Calculated properties

Formula  Space group  System  Method  Remark  Result
chalcopyrite MgSiAs2  I-42d, tetragonal  -  DFT (PBEsol)  -  formation enthalpy -0.29 eV/atom
Ti2Co3Ir3  R-3m  1 + 1 superlattice  DFT (r2SCAN)  doubtful: a missing or small moment may come from starting with too little spin, or none  volume per atom 12.9 A^3/atom
Cd2HfAlPd4  P4/mmm, tetragonal  1/1 SL  vdW-DF2  -  calculated electronic band gap 0.00 eV
CrHfCN  Pmma, orthorhombic  2/2 SL  HSEsol  -  calculated electronic band gap 0.00 eV
SrNiRuSiGe  Imm2, orthorhombic  3/3 SL  DFT (PBEsol)  -  calculated electronic band gap 0.00 eV
Y3ZrRh4  P4/mmm, tetragonal  -  MS2  doubtful: it includes the strain energy of another functional's geometry  formation enthalpy -0.80 eV/atom
ZrTaNbN  P21/m, monoclinic  2/2 SL  BEEF-vdW  -  reflectance at 589 nm 58.98 %; refractive index at 589 nm 2.628; optical constant k at λ = 589 nm 3.531; refractive index at 193 nm 1.572; optical constant k at λ = 193 nm 2.308
Nb4Se3S3  Pm, monoclinic  1/1 SL  r²SCAN+D3(BJ)  doubtful: it includes the strain energy of another functional's geometry  formation enthalpy -1.17 eV/atom
SrCaGe2O6  Pmma, orthorhombic  2/2 SL  MACE-MPA-0 (machine-learned potential)  -  formation enthalpy -2.34 eV/atom
CdTiAlGa  Pmmm  1 + 1 superlattice  DFT-LDA  -  bulk modulus B 115 GPa
MgSnSi2O6  -  free-standing 2D crystal  HSE06+D3  -  lattice parameter along the a axis 4.744 Å; mean NN distance 1.823 Å; thickness t measured between outermost atomic centres 3.582 Å
WFePt2  P4/mmm, tetragonal  -  DFT (r2SCAN)  -  formation enthalpy -0.28 eV/atom